Within rMS-RPBEl, Y3Se2 (R-3c) is found to have a density of states within about 0.2 eV of the Fermi level of 0.778 states/eV per atom.
Within SOGGA, InAu2SnBi (C2/m) is found to have a density of states within about 0.2 eV of the Fermi level of 0.407 states/eV per atom.
La2Au2Ga (#127) was studied in r²SCAN, where its density of states within about 0.2 eV of the Fermi level equals 0.696 states/eV per atom.
Within LDA, the (100) facet of Rb3O4F (#139) (8.1 Å film) is found to have a density of states within about 0.2 eV of the Fermi level of 1.513 states/eV per atom.
The (110) facet of MoFe2Pt3 (#123) (7.6 Å film) was studied in r²SCAN, where its density of states within about 0.2 eV of the Fermi level equals 0.787 states/eV per atom, its spin polarisation near the Fermi level equals -39.05 % and its largest spin moment on one atom equals 3.408 μB.
The (010) surface of CaMg2Ir (Cmcm) (10.2 Å film) was studied in r²SCAN (remark: doubtful), where its density of states within about 0.2 eV of the Fermi level equals 0.483 states/eV per atom.
Within MS-B86bl, a 2D sheet of Hf3TiTe8 (#166) (1 layer) (remark: doubtful) is found to have a density of states within about 0.2 eV of the Fermi level of 0.230 states/eV per atom.
Within LDA, the (101) facet of CaY4Rh5 (#123) (10.0 Å film) is found to have a density of states within about 0.2 eV of the Fermi level of 0.590 states/eV per atom.
A (110)-cut slab of Ru2Rh2NiAl5 (about 8 Å thick, with Ir for the outermost Ru) was studied in GGA-PBEsol, where its density of states within about 0.2 eV of the Fermi level equals 0.468 states/eV per atom.
Within HISS, the (100) facet of Bi2CuO4 (#139) (9.8 Å film) is found to have a density of states within about 0.2 eV of the Fermi level of 0.113 states/eV per atom.
AgCu3Al3 (#160) was studied in LDA, where its density of states within about 0.2 eV of the Fermi level equals 0.299 states/eV per atom.
Ge2SbTe4 (#12) was studied in r2SCAN+SOC, where its density of states within about 0.2 eV of the Fermi level equals 0.403 states/eV per atom.
The (11-20) facet of HfMoN2 (#187) (4.4 Å film) was studied in r²SCAN, where its density of states within about 0.2 eV of the Fermi level equals 0.679 states/eV per atom.
Within HSE06, a (110)-cut slab of Sc2CoGa (about 9 Å thick) (remark: not the ground state) is found to have a density of states within about 0.2 eV of the Fermi level of 0.259 states/eV per atom, a spin polarisation near the Fermi level of -21.21 % and a largest spin moment on one atom of 1.797 μB.
The (110) surface of MnCo5 (P4/mmm) (5.2 Å film) was studied in GGA-PBEsol, where its density of states within about 0.2 eV of the Fermi level equals 1.369 states/eV per atom, its spin polarisation near the Fermi level equals -59.79 % and its largest spin moment on one atom equals 3.704 μB.
The (110) facet of Nb2WCrC2 (#99) (8.9 Å film) was studied in HSE06, where its density of states within about 0.2 eV of the Fermi level equals 0.388 states/eV per atom.
Within LDA, the (11-20) facet of Sc4Pt2AuAg (#166) (4.7 Å film) is found to have a density of states within about 0.2 eV of the Fermi level of 0.848 states/eV per atom.
Within HSE06, SrPt2GaGe (P4/nmm) is found to have a density of states within about 0.2 eV of the Fermi level of 0.449 states/eV per atom.
A (101)-cut slab of Ta4PtNi (about 8 Å thick, with Cu for the outermost Ni) was studied in GGA-PBEsol, where its density of states within about 0.2 eV of the Fermi level equals 1.056 states/eV per atom.
The (100) facet of HfNb2Mo8 (#12) (7.8 Å film) was studied in GGA-PBEsol, where its density of states within about 0.2 eV of the Fermi level equals 1.016 states/eV per atom.
Within LDA, the (110) facet of TiPdNiSn (#216) (8.8 Å film) is found to have a density of states within about 0.2 eV of the Fermi level of 0.922 states/eV per atom.
ZrCoBC (#129) was studied in r²SCAN, where its density of states within about 0.2 eV of the Fermi level equals 0.292 states/eV per atom.
Within HSE06, the (10-11) facet of α-Ti (11.0 Å film) is found to have a density of states within about 0.2 eV of the Fermi level of 0.784 states/eV per atom.
The (11-20) facet of HfAgZn (#187) (9.0 Å film) was studied in HSE06, where its density of states within about 0.2 eV of the Fermi level equals 0.744 states/eV per atom.